crystal; symmetry; theory; result
Ga3P2As; No. 119; DFT-PBEsol; "elastic stiffness constant C33 125.5 GPa; elastic stiffness constant C44 62.85 GPa; Poisson's ratio from the Hill-averaged bulk and shear moduli 0.242; calculated Vickers hardness (empirical relation) 7.495 GPa; aggregate compressional wave velocity VP 5.643 km s⁻¹; transverse sound velocity vt of the polycrystalline aggregate 3.292 km s⁻¹"
ScInN2; R-3m; WC; "elastic stiffness constant C33 355.0 GPa; elastic stiffness constant C44 84.25 GPa"
AlGaIn2O6; No. 187; DFT-PBE; "elastic stiffness constant C33 274.6 GPa; elastic stiffness constant C44 97.27 GPa; Poisson's ratio from the Hill-averaged bulk and shear moduli 0.303; aggregate compressional wave velocity VP 6.828 km s⁻¹; transverse sound velocity vt of the polycrystalline aggregate 3.632 km s⁻¹; Debye temperature from elastic constants 533.6 K"
GeSi4C5; No. 119; GFN1-xTB (tight binding); "elastic stiffness constant C33 319.6 GPa; elastic stiffness constant C44 167.4 GPa; Poisson's ratio from the Hill-averaged bulk and shear moduli 0.226; calculated Vickers hardness (empirical relation) 19.89 GPa; aggregate compressional wave velocity VP 10.24 km s⁻¹; transverse sound velocity vt of the polycrystalline aggregate 6.091 km s⁻¹"